Relaxed structures from a DFT study of V on Si's site at the C core of the Lomer edge dislocation in SiC (F-43m)

They can include metastable forms and reference structures, such as a clean host or a free molecule. Learned potentials proposed many of the starting structures, and made any amorphous part.

The defect in the dipole's cell (C280Si279V, net moment 1 μB), relaxed in r2SCAN:
560
Lattice="15.3561 -15.482 -1.5404 15.3562 15.482 1.5401 0 0 12.3218" pbc="T T T"
Si 15.315 -13.819 0.002
C 16.97 -12.724 0.001
C 13.919 -12.649 0.003
Si 15.751 -9.393 0.003
Si 18.829 -9.442 0.002
Si 12.738 -9.318 0
Si 9.729 -9.208 -0.003
C 20.432 -8.354 0.001
C 14.277 -8.264 0
C 17.316 -8.302 0.002
C 8.188 -8.196 -0.003
C 11.27 -8.208 -0.002
Si 6.649 -5.162 -0.001
Si 9.726 -5.162 -0.001
Si 12.734 -5.072 -0.001
Si 15.731 -4.989 0
Si 18.82 -4.949 0
Si 21.962 -4.887 0.004
Si 25.12 -4.885 0.005
C 8.187 -4.177 -0.001
C 5.178 -4.059 0
C 11.196 -4.059 -0.001
C 14.163 -3.907 0
C 17.214 -3.861 0
C 20.338 -3.792 0
C 26.755 -3.804 0.011
C 23.534 -3.707 0.008
Si 7.038 -1.04 0
Si 9.337 -1.04 0
Si 4.178 -0.678 0.001
Si 12.197 -0.677 0
Si 1.126 -0.582 0.001
Si 15.249 -0.583 0
Si 18.353 -0.517 0
Si 28.732 -0.513 0.001
Si 21.546 -0.368 -0.001
Si 25.531 -0.377 0.007
C 15.067 -14.905 1.542
Si 14.076 -11.563 1.542
Si 17.124 -11.631 1.542
C 18.761 -10.561 1.541
C 15.666 -10.487 1.542
C 12.678 -10.373 1.54
Si 8.187 -7.184 1.538
Si 11.272 -7.187 1.539
Si 14.287 -7.195 1.54
Si 17.326 -7.191 1.541
Si 20.434 -7.206 1.542
Si 23.543 -7.21 1.543
C 6.641 -6.177 1.539
C 9.734 -6.177 1.539
C 12.777 -6.118 1.54
C 15.788 -6.082 1.541
C 18.867 -6.074 1.541
C 21.986 -6.041 1.543
Si 8.187 -3.175 1.54
Si 5.25 -3.017 1.54
Si 11.124 -3.017 1.54
Si 14.04 -2.822 1.54
Si 17.095 -2.759 1.54
Si 20.255 -2.668 1.54
Si 26.835 -2.671 1.545
Si 23.542 -2.544 1.542
C 6.771 -2.049 1.54
C 9.603 -2.049 1.54
C 3.93 -1.759 1.541
C 12.445 -1.759 1.54
C 15.463 -1.671 1.54
C 18.558 -1.612 1.54
C 28.529 -1.611 1.542
C 21.77 -1.482 1.539
C 25.32 -1.486 1.549
Si 6.234 1.434 1.541
Si 10.14 1.435 1.541
Si 3.048 1.598 1.541
Si 13.327 1.597 1.54
Si 16.417 1.661 1.54
Si 19.437 1.757 1.539
Si 27.652 1.759 1.542
Si 22.254 2.084 1.537
Si 24.835 2.084 1.537
C 8.191 2.409 1.541
C 4.781 2.655 1.541
C 11.595 2.655 1.541
C 14.762 2.757 1.541
C 17.815 2.829 1.54
C 20.701 3.047 1.538
C 26.387 3.048 1.539
C 23.545 3.319 1.534
Si 6.623 5.944 1.542
Si 9.754 5.945 1.542
Si 12.904 6.039 1.542
Si 15.984 6.085 1.541
Si 18.993 6.162 1.539
Si 22.004 6.271 1.535
C 8.188 7.109 1.542
C 11.3 7.128 1.542
C 14.418 7.177 1.542
C 17.454 7.217 1.54
C 20.462 7.272 1.537
Si 18.997 10.409 1.54
Si 12.915 10.528 1.546
Si 16 10.494 1.541
C 14.517 11.622 1.542
C 17.568 11.575 1.541
Si 15.314 -13.819 3.083
C 16.969 -12.724 3.082
C 13.917 -12.65 3.082
Si 15.75 -9.394 3.08
Si 18.829 -9.443 3.081
Si 12.738 -9.319 3.08
Si 9.73 -9.207 3.077
C 20.432 -8.355 3.081
C 14.277 -8.264 3.08
C 17.316 -8.303 3.08
C 8.188 -8.196 3.078
C 11.27 -8.207 3.079
Si 6.649 -5.162 3.079
Si 9.726 -5.162 3.079
Si 12.734 -5.072 3.08
Si 15.731 -4.989 3.081
Si 18.82 -4.949 3.081
Si 21.964 -4.883 3.082
Si 25.121 -4.882 3.083
C 8.187 -4.177 3.08
C 5.178 -4.059 3.08
C 11.196 -4.059 3.08
C 14.163 -3.906 3.08
C 17.214 -3.86 3.081
C 20.339 -3.792 3.081
C 26.749 -3.794 3.085
C 23.542 -3.697 3.082
Si 7.037 -1.04 3.08
Si 9.337 -1.04 3.08
Si 4.176 -0.678 3.081
Si 12.197 -0.677 3.08
Si 1.125 -0.582 3.082
Si 15.249 -0.583 3.08
Si 18.354 -0.516 3.08
Si 28.732 -0.515 3.083
Si 21.549 -0.367 3.079
Si 25.54 -0.366 3.081
C 5.896 0.376 3.081
C 10.477 0.377 3.081
C 2.799 0.515 3.082
C 13.576 0.515 3.081
C 16.663 0.575 3.08
C 19.76 0.672 3.079
C 27.327 0.674 3.083
C 22.725 1.066 3.076
C 24.362 1.066 3.071
Si 8.189 3.576 3.081
Si 4.908 3.761 3.081
Si 11.468 3.761 3.081
Si 14.608 3.85 3.081
Si 17.657 3.917 3.08
Si 20.608 4.1 3.077
Si 26.48 4.101 3.079
Si 23.544 4.287 3.074
C 6.597 4.782 3.082
C 9.779 4.783 3.082
C 12.971 4.921 3.082
C 16.066 4.992 3.081
C 19.053 5.107 3.079
C 22.013 5.268 3.076
C 25.074 5.269 3.077
Si 11.297 8.276 3.084
Si 14.407 8.287 3.083
Si 17.444 8.286 3.08
Si 20.46 8.294 3.078
C 9.743 9.442 3.085
C 12.867 9.403 3.085
C 15.944 9.4 3.082
C 18.954 9.362 3.079
Si 14.635 12.724 3.082
Si 17.69 12.66 3.081
C 16.267 13.812 3.082
C 15.068 -14.903 4.624
Si 14.083 -11.556 4.618
Si 17.127 -11.629 4.621
C 18.763 -10.56 4.621
C 15.67 -10.484 4.619
C 12.679 -10.374 4.62
Si 8.187 -7.184 4.619
Si 11.272 -7.187 4.62
Si 14.287 -7.196 4.621
Si 17.326 -7.192 4.621
Si 20.434 -7.206 4.621
Si 23.543 -7.209 4.622
C 6.641 -6.177 4.619
C 9.734 -6.177 4.62
C 12.777 -6.119 4.62
C 15.787 -6.082 4.621
C 18.867 -6.075 4.621
C 21.985 -6.04 4.62
Si 8.187 -3.175 4.62
Si 5.25 -3.017 4.62
Si 11.124 -3.017 4.62
Si 14.04 -2.822 4.621
Si 17.095 -2.759 4.621
Si 20.254 -2.668 4.621
Si 26.83 -2.666 4.624
Si 23.54 -2.542 4.622
C 6.771 -2.049 4.62
C 9.603 -2.049 4.62
C 3.929 -1.759 4.621
C 12.444 -1.759 4.62
C 15.463 -1.671 4.621
C 18.557 -1.612 4.62
C 28.527 -1.61 4.625
C 21.769 -1.481 4.62
C 25.315 -1.482 4.614
Si 6.233 1.434 4.621
Si 10.14 1.435 4.621
Si 3.048 1.598 4.622
Si 13.327 1.597 4.621
Si 16.416 1.661 4.62
Si 19.437 1.758 4.619
Si 27.65 1.759 4.625
Si 22.253 2.086 4.615
Si 24.833 2.085 4.606
C 8.191 2.408 4.622
C 4.78 2.655 4.622
C 11.595 2.655 4.621
C 14.762 2.757 4.621
C 17.814 2.829 4.62
C 20.699 3.048 4.617
C 26.386 3.048 4.618
C 23.543 3.321 4.613
Si 6.622 5.944 4.622
Si 9.753 5.944 4.622
Si 12.903 6.039 4.622
Si 15.983 6.085 4.621
Si 18.992 6.163 4.619
Si 22.003 6.274 4.617
C 8.188 7.109 4.623
C 11.299 7.128 4.623
C 14.418 7.177 4.623
C 17.454 7.218 4.62
C 20.461 7.273 4.619
Si 18.996 10.409 4.62
Si 12.911 10.532 4.624
Si 15.999 10.494 4.622
C 14.516 11.622 4.623
C 17.567 11.575 4.621
C 24.353 1.064 6.137
Si 15.325 -13.813 6.163
C 16.977 -12.721 6.162
C 13.936 -12.634 6.156
Si 15.751 -9.394 6.161
Si 18.83 -9.442 6.161
Si 12.738 -9.32 6.16
Si 9.73 -9.209 6.158
C 20.433 -8.354 6.162
C 14.277 -8.265 6.161
C 17.316 -8.303 6.161
C 8.188 -8.197 6.159
C 11.271 -8.208 6.16
Si 6.649 -5.162 6.16
Si 9.726 -5.162 6.16
Si 12.734 -5.072 6.16
Si 15.73 -4.989 6.161
Si 18.819 -4.949 6.161
Si 21.962 -4.885 6.159
Si 25.115 -4.88 6.164
C 8.187 -4.177 6.16
C 5.178 -4.059 6.16
C 11.196 -4.059 6.16
C 14.163 -3.907 6.161
C 17.213 -3.861 6.161
C 20.336 -3.792 6.161
C 26.743 -3.787 6.167
C 23.53 -3.704 6.158
Si 7.037 -1.04 6.16
Si 9.337 -1.04 6.16
Si 4.177 -0.678 6.162
Si 12.197 -0.677 6.161
Si 1.125 -0.582 6.163
Si 15.248 -0.583 6.161
Si 18.352 -0.516 6.16
Si 28.73 -0.512 6.166
Si 21.545 -0.366 6.159
Si 25.527 -0.369 6.158
C 5.897 0.376 6.162
C 10.477 0.377 6.161
C 2.799 0.515 6.162
C 13.575 0.515 6.161
C 16.662 0.576 6.161
C 19.758 0.673 6.16
C 27.326 0.678 6.169
C 22.72 1.068 6.154
Si 8.189 3.576 6.162
Si 4.909 3.761 6.162
Si 11.468 3.761 6.162
Si 14.607 3.85 6.161
Si 17.656 3.918 6.16
Si 20.605 4.102 6.155
Si 26.48 4.099 6.159
Si 23.546 4.287 6.152
C 6.598 4.782 6.162
C 9.779 4.782 6.162
C 12.971 4.921 6.162
C 16.066 4.992 6.161
C 19.051 5.109 6.158
C 22.014 5.267 6.157
C 25.075 5.269 6.157
Si 11.296 8.278 6.164
Si 14.405 8.29 6.163
Si 17.443 8.286 6.161
Si 20.459 8.294 6.16
C 9.742 9.445 6.164
C 12.863 9.408 6.165
C 15.942 9.401 6.163
C 18.953 9.363 6.161
Si 14.634 12.725 6.164
Si 17.69 12.661 6.162
C 16.266 13.812 6.163
C 15.095 -14.898 7.705
Si 14.085 -11.556 7.703
Si 17.13 -11.628 7.702
C 18.764 -10.559 7.702
C 15.672 -10.483 7.702
C 12.679 -10.376 7.701
Si 8.188 -7.184 7.699
Si 11.273 -7.187 7.7
Si 14.287 -7.196 7.701
Si 17.326 -7.192 7.702
Si 20.435 -7.205 7.702
Si 23.542 -7.209 7.702
C 6.641 -6.177 7.7
C 9.734 -6.177 7.7
C 12.778 -6.119 7.7
C 15.787 -6.082 7.701
C 18.867 -6.075 7.701
C 21.986 -6.038 7.702
Si 8.187 -3.175 7.7
Si 5.25 -3.017 7.701
Si 11.124 -3.017 7.7
Si 14.039 -2.822 7.701
Si 17.093 -2.759 7.701
Si 20.251 -2.668 7.701
Si 26.818 -2.654 7.713
Si 23.532 -2.545 7.697
C 6.771 -2.049 7.701
C 9.603 -2.049 7.7
C 3.93 -1.759 7.702
C 12.444 -1.758 7.701
C 15.462 -1.671 7.701
C 18.554 -1.612 7.701
C 28.523 -1.602 7.709
C 21.761 -1.48 7.7
C 25.253 -1.507 7.666
Si 6.237 1.434 7.702
Si 10.14 1.435 7.701
Si 3.053 1.599 7.702
Si 13.326 1.597 7.701
Si 16.415 1.662 7.701
Si 19.433 1.758 7.699
Si 27.68 1.779 7.705
Si 22.244 2.094 7.687
Si 24.837 2.072 7.668
C 8.191 2.408 7.702
C 4.783 2.656 7.702
C 11.595 2.655 7.702
C 14.761 2.757 7.702
C 17.812 2.83 7.701
C 26.387 3.043 7.699
C 20.694 3.052 7.695
C 23.547 3.316 7.692
Si 6.623 5.944 7.702
Si 9.753 5.945 7.703
Si 12.903 6.039 7.702
Si 15.983 6.085 7.702
Si 18.993 6.162 7.7
Si 22.004 6.272 7.699
C 8.188 7.109 7.703
C 11.299 7.129 7.703
C 14.417 7.177 7.703
C 17.454 7.217 7.701
C 20.462 7.272 7.7
Si 18.996 10.41 7.701
Si 12.908 10.537 7.706
Si 15.998 10.495 7.703
C 14.514 11.625 7.705
C 17.566 11.575 7.702
Si 15.327 -13.812 9.245
C 16.979 -12.72 9.244
Si 15.752 -9.394 9.243
Si 18.83 -9.442 9.243
Si 12.739 -9.32 9.241
Si 9.73 -9.209 9.238
C 20.433 -8.354 9.242
C 14.277 -8.265 9.241
C 17.316 -8.302 9.242
C 8.188 -8.197 9.239
C 11.271 -8.208 9.24
Si 6.649 -5.162 9.24
Si 9.726 -5.162 9.24
Si 12.734 -5.072 9.241
Si 15.73 -4.989 9.241
Si 18.819 -4.949 9.242
Si 21.963 -4.883 9.243
Si 25.116 -4.882 9.243
C 8.187 -4.177 9.24
C 5.178 -4.059 9.241
C 11.196 -4.059 9.241
C 14.163 -3.907 9.241
C 17.213 -3.861 9.241
C 20.336 -3.792 9.241
C 26.743 -3.795 9.243
C 23.535 -3.699 9.244
Si 7.039 -1.04 9.241
Si 9.338 -1.04 9.241
Si 4.182 -0.677 9.242
Si 12.196 -0.677 9.241
Si 1.139 -0.58 9.244
Si 15.247 -0.583 9.241
Si 18.347 -0.516 9.241
Si 28.755 -0.496 9.246
Si 21.528 -0.368 9.239
C 5.901 0.377 9.242
C 10.477 0.377 9.242
C 2.809 0.517 9.243
C 13.575 0.515 9.242
C 16.66 0.576 9.241
C 19.752 0.672 9.241
C 24.267 1.037 9.199
C 22.685 1.086 9.234
Si 8.19 3.577 9.242
Si 4.911 3.762 9.242
Si 11.468 3.761 9.242
Si 14.607 3.85 9.242
Si 17.656 3.918 9.241
Si 20.607 4.1 9.239
Si 26.479 4.097 9.239
Si 23.548 4.28 9.233
C 6.599 4.783 9.242
C 9.78 4.783 9.243
C 12.971 4.921 9.242
C 16.066 4.992 9.242
C 19.053 5.107 9.24
C 22.017 5.263 9.238
C 25.075 5.266 9.238
Si 11.295 8.278 9.243
Si 14.405 8.289 9.243
Si 17.443 8.286 9.241
Si 20.459 8.294 9.24
C 9.74 9.445 9.243
C 12.863 9.407 9.244
C 15.943 9.4 9.243
C 18.954 9.363 9.241
Si 14.63 12.728 9.246
Si 17.69 12.661 9.242
C 16.267 13.813 9.244
C 13.942 -12.629 9.255
V 25.598 -0.334 9.278
C 27.433 0.758 9.258
C 15.069 -14.903 10.783
Si 14.086 -11.553 10.79
Si 17.128 -11.628 10.784
C 18.764 -10.559 10.783
C 15.673 -10.482 10.787
C 12.679 -10.374 10.782
Si 8.188 -7.184 10.779
Si 11.272 -7.187 10.78
Si 14.287 -7.196 10.782
Si 17.326 -7.192 10.783
Si 20.435 -7.205 10.783
Si 23.543 -7.209 10.783
C 6.641 -6.177 10.78
C 9.734 -6.177 10.78
C 12.777 -6.119 10.781
C 15.787 -6.082 10.782
C 18.867 -6.075 10.782
C 21.986 -6.039 10.783
Si 8.188 -3.175 10.781
Si 5.251 -3.017 10.781
Si 11.124 -3.017 10.781
Si 14.039 -2.822 10.781
Si 17.094 -2.759 10.782
Si 20.253 -2.668 10.781
Si 26.825 -2.683 10.79
Si 23.538 -2.553 10.792
C 6.772 -2.049 10.781
C 9.604 -2.049 10.781
C 3.931 -1.759 10.782
C 12.444 -1.759 10.781
C 15.463 -1.671 10.781
C 18.556 -1.612 10.781
C 25.285 -1.554 10.84
C 28.526 -1.608 10.782
C 21.766 -1.481 10.781
Si 6.237 1.435 10.782
Si 10.14 1.435 10.782
Si 3.054 1.599 10.783
Si 13.326 1.597 10.782
Si 16.415 1.661 10.782
Si 19.435 1.757 10.781
Si 27.69 1.789 10.791
Si 22.248 2.088 10.784
Si 24.849 2.058 10.785
C 8.191 2.408 10.783
C 4.784 2.656 10.783
C 11.595 2.655 10.782
C 14.762 2.757 10.782
C 17.814 2.829 10.781
C 20.698 3.049 10.781
C 26.39 3.045 10.78
C 23.557 3.303 10.769
Si 6.623 5.945 10.783
Si 9.753 5.945 10.783
Si 12.903 6.039 10.783
Si 15.983 6.085 10.782
Si 18.993 6.162 10.78
Si 22.004 6.272 10.777
C 8.188 7.11 10.783
C 11.299 7.129 10.783
C 14.417 7.177 10.783
C 17.454 7.217 10.781
C 20.462 7.272 10.779
Si 18.996 10.41 10.781
Si 12.909 10.533 10.783
Si 15.998 10.494 10.783
C 14.514 11.623 10.784
C 17.567 11.575 10.782
C 5.898 0.376 12.322
C 10.477 0.377 12.322
C 2.8 0.516 12.323
C 13.576 0.515 12.322
C 16.663 0.576 12.322
C 19.759 0.672 12.321
C 27.331 0.68 12.322
C 22.723 1.065 12.317
C 24.356 1.057 12.321
Si 8.189 3.577 12.323
Si 4.91 3.761 12.323
Si 11.468 3.761 12.323
Si 14.608 3.85 12.322
Si 17.657 3.917 12.322
Si 20.607 4.099 12.321
Si 26.48 4.1 12.321
Si 23.551 4.28 12.314
C 6.598 4.782 12.323
C 9.78 4.783 12.323
C 12.971 4.921 12.323
C 16.067 4.992 12.322
C 19.053 5.107 12.321
C 22.018 5.262 12.314
C 25.075 5.268 12.318
Si 11.296 8.278 12.324
Si 14.406 8.289 12.323
Si 17.444 8.286 12.322
Si 20.459 8.294 12.319
C 9.742 9.444 12.325
C 12.864 9.406 12.324
C 15.943 9.4 12.323
C 18.954 9.363 12.321
Si 14.633 12.726 12.323
Si 17.691 12.66 12.323
C 16.269 13.812 12.323
